Task: estimate the r2SCAN meta-GGA result for an O atom (bonded to 1 In and 2 Ga; 3.53 Å from the defect) at interstitial H (charge +1; as a hydroxyl; nearest metals Ga at 2.4 Å, Ga at 2.7 Å, Ga at 2.7 Å, Ga at 3.4 Å and In at 3.5 Å) in amorphous In-Ga-Zn-O (In:Ga:Zn = 2:3:1) (remark: such values missed their lab check; a learned potential made the glass).
Answer: C_Q (e²qQ/h) of ¹⁷O 5.13 MHz and EFG asymmetry parameter η 0.27

Q: What does LAK on r2SCAN geometries give for a Zn atom (bonded to 4 O; 2.90 Å from the defect) (the lower in coupling of 2 such) at interstitial H (charge -1; as H on metal; nearest metals Zn at 1.7 Å, Zn at 1.8 Å, Zn at 2.9 Å, Zn at 2.9 Å and In at 3.1 Å) in amorphous In-Ga-Zn-O (In:Ga:Zn = 5:1:6) (remark: such values missed their lab check; a learned potential made the glass; usually not the lowest form at this charge)?
A: The electric quadrupole interaction constant C_Q(⁶⁷Zn) is -12.4 MHz.

Task: estimate the rev-vdW-DF2 result for Al(CH3)3 adsorbed on Al-terminated RuAl(100) precovered with 1.9 chd per nm² (1.61 nm² cell, chd: 1,3-cyclohexadiene).
Answer: net Bader charge of the adsorbate -0.32 e, adsorption-induced work function change -0.01 eV and maximum harmonic vibrational wavenumber of the adsorbate 2995 cm^-1

Task: estimate the DFT-LDA result for praseodymium-doped tetragonal ZrO2 (space group P42/nmc) with Pr on 18.8% of its cation sites and compensating vacancies on 4.69% of its O sites (zero external stress, random alloy modelled by one Zr26Pr6O61 SQS) (remark: the same calculation in r2SCAN+rVV10 missed its lab check; the tetragonal cell is distorted, and is tetragonal only on average; nearer to cubic than to tetragonal).
Answer: energy above the monoclinic phase -111.6 meV per formula unit

Task: estimate the HSE06 hybrid DFT result for a rhodium substitutional on indium (Rh_In) in ordered In0.5Al0.5P [P-4m2] (remark: less sure for a partly filled d or f shell).
Answer: (1+/0) donor level above the valence band 0.56 eV, (1+/0) donor level below the conduction band 1.71 eV, (0/1-) acceptor level above the valence band 1.18 eV, (0/1-) acceptor level below the conduction band 1.09 eV, (1-/2-) double acceptor level above the valence band 1.82 eV and (1-/2-) double acceptor level below the conduction band 0.45 eV

Q: What does RPBE give for Ti substituting for Cu at the Σ5 (210)[001] symmetric tilt grain boundary in fcc Cu (one Ti atom per 0.14 nm² of boundary, pulled along its normal at 0 K with the lateral lattice held, 30-site bicrystal 3.6 Å across at its narrowest with boundaries 12 Å apart) (remark: not checked against measurements; the boundary with Ti rearranged before its highest stress)?
A: The relative change in ideal tensile strength σ_max from the clean-boundary value is -10.9 %.

Q: What does LC-ωPBE-D3(BJ)/SMD//B3LYP-D4 give for the aqueous cleavage of the Hf-N bond of Hf(NH2)3-NHHf(NH2)3 (a cluster model of a nitrogen-rich nitride of Hf) by F⁻ (3 additional explicit waters, etchant concentration 1 mol/L, via initial coordination of the entering group to the metal) (remark: this method missed its lab check; the change with temperature is unreliable; another path, with a much lower barrier, may be taken instead; the metal has fewer neighbors than in many solids, so may react far more easily than its film; the metal may hold too few waters; ωB97M-V's barriers on metals are below measured ones; forms with a further bridge, which can be much lower, were left out)?
A: The log10 of the pseudo-first-order Eyring rate constant per bond in s⁻¹ at 80 °C and 1 mol/L etchant is 4.3.

Q: What does r2SCAN on r2SCAN+rVV10 geometries give for intact adsorbed acetylacetone (enol) on hydroxyl-covered anatase TiO2(001) with a terminal OH density of 4.7 × 10¹⁴ cm⁻² (adsorbate coverage of 0.78 per nm²) (remark: the real surface's full reconstruction is left out)?
A: The adsorption-induced vacuum level shift ΔE_vac (relative to the surface without adsorbate) is -0.96 eV.

Task: estimate the HSE06 ΔSCF result for a Zr atom (bonded to 6 O at 2.04 to 2.16 Å; 2.4 Å from the defect's centre; 2.8 Å into the amorphous ZrO2 from the interface) at an O vacancy (charge +2; 1.9 Å into the amorphous ZrO2 from the interface) in a stack of amorphous ZrO2 on amorphous Al2O3 (remark: atoms' shifts narrowly missed their lab check; one small model of the interface; includes a wider rearrangement of the stack; atoms move off their sites; the defect has rebonded away from its first site).
Answer: Zr 3d CLS vs. the same atom with the defect absent 0.48 eV

Q: What does PBEsol on rescaled r2SCAN geometries give for a free-standing 0.44 nm diameter [0001] nanowire of Pt2Al3 [P-3m1] (5 atoms per repeat, as Al3Pt2, 300 K, current along the wire) (remark: not checked against measurements)?
A: The ballistic conductance for a Fermi level shift of -0.2 eV is 1.98 G₀, the ballistic conductance for a Fermi level shift of -0.1 eV is 1.53 G₀, the ballistic conductance for a Fermi level shift of +0.1 eV is 1.03 G₀ and the ballistic conductance for a Fermi level shift of +0.2 eV is 1.60 G₀.

Task: estimate the RPBE on r2SCAN+rVV10 geometries result for FE Hf0.5Zr0.5O2(001) (Pca2_1) between (001)-oriented copper plates with no voltage across them (single-domain ordered-alloy film of 8 cation layers, abrupt interfaces, fcc-Cu coherently strained to the film, cubic fluorite as the polarization reference) (remark: not checked against measurements).
Answer: normal component of the electric field within the film (negative if directed against the polarisation) 1.9 MV/cm

Q: What does PBE0-D3(BJ)//ωB97X-D3(BJ) give for the gas-phase dissociative ionization e⁻ + Co(CO)2(NO)(thf) → Co(CO)(NO)(thf) + CO⁺ + 2 e⁻ (thf: tetrahydrofuran) (remark: not checked against measurements)?
A: The thermochemical threshold at 0 K is 15.15 eV.

Task: estimate the harmonic transition-state theory on r2SCAN+rVV10//rev-vdW-DF2 result for the surface reaction Ir(acac)(CO)2* -> Ir(CO)2* + acac* on the (111) surface of Ir precovered with 5.6 NH per nm² (1.61 nm² cell, acac: acetylacetonate) (remark: the same calculation in rev-vdW-DF2 missed its lab check on clean surfaces' barriers; the layer has a lower arrangement that the search missed; the barrier may be far too high, as the path may not begin at the reactant's lowest pose; the layer rearranges into a higher form than its reference, and a lower one may exist; the search may have missed a lower arrangement of the layer; DFT didn't follow the whole path; may be too fast, as any rise to the separated fragments isn't counted).
Answer: log10 k_f(200 °C) in s⁻¹ -5.5, log10 k_f(300 °C) in s⁻¹ -2.2, log10 k_f(400 °C) in s⁻¹ 0.2 and log10 of the reactive uptake coefficient at 300 °C, excluding site blocking by the layer 0.0

Task: estimate the RPBE on rescaled rev-vdW-DF2 geometries result for N diffusion into the Si-terminated MnP-type RhSi(011) surface (b < a < c setting, least strongly bound atom of a 5.1 nm⁻² N adlayer (4/cell), the rest staying adsorbed, lowest-energy surface site → lowest-energy site ≤ 2.15 Å deep) (remark: not checked against measurements; metastable, as a structure with another adatom moved lies lower; the saddle leads to a state with another adatom moved).
Answer: overall electronic energy barrier (w/o ZPVE) 1.66 eV

Q: What does HISS give for a ruthenium substitutional on zinc (Ru_Zn) in ZnO (net magnetization 0 μB (q = +2), 1 μB (q = +1), metastable geometry for q = +1)?
A: The offset ΔQ of the potential energy curve minima for charge states +2 and +1 is 2.42 amu^½ Å and the largest shift in atomic position between the relaxed +2 and +1 charge states is 0.20 angstrom.

Task: estimate the optB86b-vdW result for a bilayer of PtSSe (S-Pt-Se from the bottom) on GaS in AbbA CaB stacking (sites lettered from the bottom, anions in capitals, strained to a common lattice) (remark: not checked against measurements; sensitive to the choice of valence shells).
Answer: ΔE relative to the AbbA BcA configuration 4.53 meV per unit cell and interlayer spacing d (between the facing atomic planes) 2.973 angstrom

Q: What does r2SCAN+rVV10 give for the band of the Si-O stretch of OH bonded to Hf and Si (one mode per cell) at the reacting site before the step O-Hf(OMe)3* + H2O → O-Hf(OH)(OMe)2* + MeOH (earlier: Hf(OMe)4 monomer binds at O-H and loses OMe as MeOH) on (101) surface of α-cristobalite SiO2 with 4.9 Q³ silanols/nm² (A_cell = 1.6 nm²) (remark: such values missed their lab check in r2SCAN+rVV10)?
A: The harmonic wavenumber is 853 cm^-1 and the harmonic frequency ω of the deuterated analog (D for H) is 858 cm^-1.

Q: What does RPBE//r2SCAN+rVV10 give for the etch step (*Ge)(*GeH)GeCl2 + HCl(g) → (*Ge)GeCl3 + *GeH2 (HCl breaking the Ge-Ge chain bond; once the site has reacted with 1 HCl) on Ge(110), with one H on each top Ge atom (1.36 nm² cell) (remark: not checked against measurements; other bonds change too)?
A: The ΔE_rxn from isolated reactants to product is 0.07 eV.

Q: What does ωB97X-D3(BJ) give for the transition state of the gas-phase protolysis Hf(N(CH3)2)3Cp + CH3OH → Hf(N(CH3)2)2(CH3O)Cp + HN(CH3)2 (singlet path)?
A: The length of the developing hydrogen–nitrogen bond is 1.50 angstrom and the Mayer bond order between the bond-forming H and N atoms is 0.23.

Task: estimate the LAK on r2SCAN geometries result for an O atom (bonded to 3 In and 1 Ga; 3.98 Å from the defect) at interstitial H (charge +1; as a hydroxyl; nearest metals Zn at 2.4 Å, Zn at 2.5 Å, Zn at 2.5 Å, In at 2.6 Å and In at 3.0 Å) in amorphous In-Ga-Zn-O (In:Ga:Zn = 2:1:2) (remark: such values missed their lab check; a learned potential made the glass; includes a lasting rearrangement of the glass).
Answer: C_Q (e²qQ/h) of ¹⁷O 2.81 MHz

Task: estimate the binary-encounter-Bethe (BEB) theory on G0W0 levels//ωB97X-D3(BJ) result for gaseous IrF(CO)2 (name: dicarbonylfluoroiridium) (remark: not checked against measurements).
Answer: total electron impact ionisation cross-section at 10 eV 0.0415 Å², total electron impact ionisation cross-section at 12 eV 0.523 Å², total electron impact ionisation cross-section at 15 eV 1.54 Å², total electron impact ionisation cross-section at 20 eV 3.78 Å², total electron impact ionisation cross-section at 30 eV 7.69 Å² and total electron impact ionisation cross-section at 50 eV 11.3 Å²

Task: estimate the PBEsol on HSE06 geometries result for a zirconium substitutional on yttrium (Zr_Y) in cubic Y2O3 (charge 0, spin 1/2, on the Y site with 6 O at a mean 2.28 Å, about C3 symmetry, nucleus: Y with 6 O at 2.25 to 2.32 Å, 3.5 Å from the atom with the most spin, mean of 3 alike).
Answer: spin density integrated over the atom's Voronoi cell 0.002 electrons

Task: estimate the r2SCAN meta-GGA result for R3m-structured InGaZnO4 with 7.7×10²⁰ Br atoms per cubic centimeter in place of 1.56% of its O atoms (Ga–Zn layer-segregated crystal, periodically repeated neutral dopant, site next to 1 Ga and 3 Zn, fixed undoped r2SCAN cell, no spin–orbit coupling) (remark: not checked against measurements).
Answer: electron Fermi energy (E_F − E_c) from the unperturbed host band structure at the same carrier concentration 1.000 eV and rigid-band density of states at the Fermi level of the undoped host at the same electron concentration 1.5e+21 per eV per cm³

Task: estimate the HSE06 hybrid DFT result for C on O's site next to S on O's site in monoclinic HfO2 [P21/c] (in its lowest form at each charge) (remark: the supercell may bias an open shell's anisotropy; not checked against measurements).
Answer: formation enthalpy change ΔH_f of the defect (q = +1, E_F = E_VBM) at -1.5% hydrostatic volumetric strain 109 meV, formation enthalpy change ΔH_f of the defect (q = +1, E_F = E_VBM) at +1.5% hydrostatic volumetric strain -145 meV, strain-induced shift in formation energy under -2% in-plane biaxial strain on (001), q = +1, E_F = E_VBM 469 meV, strain-induced shift in formation energy under +2% in-plane biaxial strain on (001), q = +1, E_F = E_VBM -491 meV, formation energy change ΔE_form at the VBM for defect charge +1 (uniaxial stress ∥ [100], -1% strain) 41 meV and formation energy change ΔE_form at the VBM for defect charge +1 (uniaxial stress ∥ [100], +1% strain) -55 meV